| Formula | Case | Theory | Remark | Core-level Si 2p binding-energy shift (relative to the mean line inside the Si without the defect) [eV] |
|---|---|---|---|---|
| SiO2/Si(111) stack | Si atom (bonded to 1 H at 1.71 Å and 4 Si at 2.35 to 2.54 Å; bonded to the added H; 3.6 Å into the Si from the interface) at interstitial H (charge -1; 3.0 Å into the Si from the interface) in a stack | HSE06 ΔSCF | atoms' shifts narrowly missed their lab check; one small model of the interface; the frozen core made Si's shifts 12% too large in test molecules | -0.40 |